First-principles data

According to r2SCAN+rVV10, the (102) facet of Bi2Ag2Sr (P4/nmm) has an E_vac − EF of 3.80 eV.
According to r2SCAN+rVV10, the (301) facet of sigma-phase IrNb2 has an E_vac − EF of 3.86 eV.
At the r2SCAN+rVV10 level, the (110) surface of PbGe3 (P-4m2) shows an E_vac − EF of 4.48 eV.
According to r²SCAN, the (116) facet of Zn4CuPt3 (I4/mmm) has an E_vac − EF of 4.70 eV.